DD-PBE0 on HSE06 geometries gives the Mn(Ga)-V(N) associate in wurtzite GaN (charge 0, spin 5/2, about Cs symmetry, nucleus: Ga with 4 N at 1.91 to 1.95 Å, 3.16 Å from the atom with the most spin) a nuclear quadrupole coupling constant (NQCC) of gallium-69 of -9.07 MHz and an integrated spin magnetization in the atom's Voronoi volume of 0.010 electrons.
DD-PBE0 on HSE06 geometries predicts that a C(O) center in monoclinic Ga2O3 (charge -1, spin 1/2, on the O site with 3 Ga at a mean 1.87 Å, about Cs symmetry, nucleus: Ga with 1 C at 1.87 Å and 3 O at 1.87 to 1.91 Å, 1.87 Å from the atom with the most spin, mean of 2 alike) has a nuclear quadrupole coupling constant (NQCC) of gallium-69 of -46.5 MHz and an integrated spin magnetization in the atom's Voronoi volume of 0.015 electrons.